monoclinic La$_{6}$TeSe$_{2}$S$_{3}$ (space group C2/m, No. 12) was studied in r2SCAN+rVV10, where its mean Bader basin volume V$_{Bader}$ of La equals 23.3 Å^3, its mean Bader basin volume V$_{Bader}$ of Te equals 39.4 Å^3, its mean Bader basin volume V$_{Bader}$ of Se equals 33.6 Å^3 and its mean Bader basin volume V$_{Bader}$ of S equals 28.1 Å^3.

Tl3PO3S (space group P63) was studied in r2SCAN+rVV10, where its mean Bader basin volume V$_{Bader}$ of Tl equals 32.3 Å^3, its mean Bader basin volume V$_{Bader}$ of P equals 4.1 Å^3, its mean Bader basin volume V$_{Bader}$ of O equals 15.5 Å^3 and its mean Bader basin volume V$_{Bader}$ of S equals 26.0 Å^3.

Within r2SCAN+U+rVV10, monoclinic FeSn$_{2}$O$_{2}$Cl$_{2}$ (space group C2/m, No. 12) is found to have a mean Bader basin volume V$_{Bader}$ of Fe of 10.2 Å^3, a mean Bader basin volume V$_{Bader}$ of Sn of 23.1 Å^3, a mean Bader basin volume V$_{Bader}$ of O of 12.9 Å^3 and a mean Bader basin volume V$_{Bader}$ of Cl of 27.0 Å^3.

tetragonal TiWNi$_{14}$ (space group P4/mmm, No. 123) was studied in DFT-r2SCAN, where its mean Bader basin volume V$_{Bader}$ of Ti equals 8.7 Å^3, its mean Bader basin volume V$_{Bader}$ of W equals 13.2 Å^3 and its mean Bader basin volume V$_{Bader}$ of Ni equals 11.0 Å^3.

Within DFT-r2SCAN, hexagonal HfV$_{6}$Ge$_{6}$ (space group P6/mmm, No. 191) is found to have a mean Bader basin volume V$_{Bader}$ of Hf of 14.6 Å^3, a mean Bader basin volume V$_{Bader}$ of V of 10.9 Å^3 and a mean Bader basin volume V$_{Bader}$ of Ge of 18.7 Å^3.

Cr4VTe8 (space group P-3m1) was studied in r2SCAN+rVV10, where its mean Bader basin volume V$_{Bader}$ of Cr equals 12.2 Å^3, its mean Bader basin volume V$_{Bader}$ of V equals 11.7 Å^3 and its mean Bader basin volume V$_{Bader}$ of Te equals 33.5 Å^3.

Within r2SCAN+rVV10, monoclinic Tl$_{2}$BiNpS$_{4}$ (space group P2/m, No. 10) is found to have a mean Bader basin volume V$_{Bader}$ of Tl of 30.0 Å^3, a mean Bader basin volume V$_{Bader}$ of Bi of 22.1 Å^3, a mean Bader basin volume V$_{Bader}$ of Np of 21.1 Å^3 and a mean Bader basin volume V$_{Bader}$ of S of 28.3 Å^3.

Within r2SCAN+U+rVV10, orthorhombic NH$_{4}$CuPO$_{4}$·H$_{2}$O (space group Pmn2$_{1}$, No. 31) is found to have a mean Bader basin volume V$_{Bader}$ of N of 16.7 Å^3, a mean Bader basin volume V$_{Bader}$ of H of 2.2 Å^3, a mean Bader basin volume V$_{Bader}$ of Cu of 8.9 Å^3, a mean Bader basin volume V$_{Bader}$ of P of 2.8 Å^3 and a mean Bader basin volume V$_{Bader}$ of O of 14.7 Å^3.

Within DFT-r2SCAN, tetragonal AmCmV$_{2}$O$_{8}$ (space group I$\bar{4}$m2, No. 119) is found to have a mean Bader basin volume V$_{Bader}$ of Am of 16.8 Å^3, a Bader basin volume averaged over Cm sites of 16.4 Å^3, a mean Bader basin volume V$_{Bader}$ of V of 7.5 Å^3 and a mean Bader basin volume V$_{Bader}$ of O of 15.4 Å^3.

hexagonal Ce$_{2}$Zn$_{17}$ (space group P6$_{3}$/mmc, No. 194) was studied in DFT-r2SCAN, where its mean Bader basin volume V$_{Bader}$ of Ce equals 21.3 Å^3 and its mean Bader basin volume V$_{Bader}$ of Zn equals 15.3 Å^3.

orthorhombic Pd$_{5}$Al (space group Pnma, No. 62) was studied in DFT-r2SCAN, where its mean Bader basin volume V$_{Bader}$ of Pd equals 16.4 Å^3 and its mean Bader basin volume V$_{Bader}$ of Al equals 5.7 Å^3.

Hf₂NiSrN₄ (space group Cmcm) was studied in DFT-r2SCAN, where its mean Bader basin volume V$_{Bader}$ of Sr equals 15.8 Å^3, its mean Bader basin volume V$_{Bader}$ of Ni equals 9.4 Å^3, its mean Bader basin volume V$_{Bader}$ of Hf equals 10.8 Å^3 and its mean Bader basin volume V$_{Bader}$ of N equals 13.7 Å^3.